TaRhPdPt [I-4m2, tetragonal] | DFT-r2SCAN | reflectance dip wavelength 600 nm | R at the reflectance dip 50 %
LaFeWO6 [Pc] | r2SCAN+U | energy above hull (E_hull) 116 meV per atom | density 6.76 g/cc
Pr2Ni12P7 [P-6, hexagonal] | DFT-r2SCAN | K0 173 GPa
Ca3YAs3 [P213, cubic] | DFT-r2SCAN | electron effective mass 2.60 m0